Simulation summary

When YSc$_{2}$ZrSb$_{2}$ (I4mm) is calculated with SCAN+rVV10, the calculated band-gap energy is 0.0 eV.
We ran TM on BaTaNb$_{3}$O$_{6}$ (I4/mmm) and found that its calculated band-gap energy is 0.0 eV.
When Ti$_{4}$CrWGa$_{4}$ (P4/m) is calculated with AM05, the calculated band-gap energy is 0.0 eV.
We ran HSE06 on Ca2CuF8 (C2/m) and found that its calculated band-gap energy is 1.2 eV.